First-principles data

crystal & symmetry & system & functional & remark & result \\
\hline
α-quartz SiO$_{2}$ & - & F–P defect pair (FO–PSi), charge -1, spin 1/2, about C1 symmetry, nucleus: O with 1 Si at 1.61 Å and 1 P at 1.62 Å, 1.62 Å from the atom with the most spin & DD-PBE0 on HSE06 geometries & this charge is never the stable one & isotropic ¹⁷O hyperfine constant A$_{iso}$ -4.37 MHz; axial component of the ¹⁷O hyperfine tensor, (A∥ − A$_{iso}$)/2 -3.69 MHz; ¹⁷O quadrupolar coupling constant C$_{Q}$ -7.49 MHz; spin-up minus spin-down electron count in the atom's Voronoi cell 0.025 electrons \\
ferroelectric orthorhombic HfO$_{2}$ & - & N substituting for O (NO), charge 0, spin 1/2, on the O site with 3 Hf at a mean 2.10 Å, about C1 symmetry, nucleus: O with 4 Hf at 2.12 to 2.26 Å, 2.8 Å from the atom with the most spin & r2SCAN on HSE06 geometries & the electron may be partly the host's own; in a test radical the isotropic part was over 25% off the all-electron value & isotropic ¹⁷O hyperfine constant A$_{iso}$ -9.85 MHz; axial component of the ¹⁷O hyperfine tensor, (A∥ − A$_{iso}$)/2 -4.61 MHz \\
monoclinic ZrO$_{2}$ & - & La substituting for Zr (LaZr), charge +2, spin 3/2, about C1 symmetry, nucleus: O with 3 Zr at 2.14 to 2.20 Å, 1 La at 2.38 Å and 1 O at 2.39 Å, 2.39 Å from the atom with the most spin & PBEsol on HSE06 geometries & a lower, rearranged state exists & isotropic ¹⁷O hyperfine constant A$_{iso}$ -1.37 MHz; axial component of the ¹⁷O hyperfine tensor, (A∥ − A$_{iso}$)/2 -3.98 MHz; spin-up minus spin-down electron count in the atom's Voronoi cell 0.077 electrons \\
α-Al2O3 & R-3c & C on Al's site next to a vacancy of Al, charge -1, spin 1/2, about C1 symmetry, nucleus: O with 3 Al at 1.87 to 1.94 Å, with the most spin & r2SCAN on HSE06 geometries & in a test radical the isotropic part was over 25% off the all-electron value & isotropic ¹⁷O hyperfine constant A$_{iso}$ -87.0 MHz; axial component of the ¹⁷O hyperfine tensor, (A∥ − A$_{iso}$)/2 -105 MHz \\